Computed values

Crystal  Symmetry  Theory  Volume [A^3/atom]
orthorhombic Mo2VSi6  No. 21  PBEsol  13